{"formula": "Cl1 F3 Th1", "sg": "R-3m, No. 166", "xc": "hybrid DFT (HSE06)", "energy of formation [eV/atom]": -3.74}